{"formula": "gas-phase reaction [IrCl(CO)2]2 → 2 IrCl(CO)2", "xc": "ωB97M(2)//PBE0-D3(BJ)", "remark": "not checked against measurements", "dissociation enthalpy at 298 K [kJ mol⁻¹]": 262.2}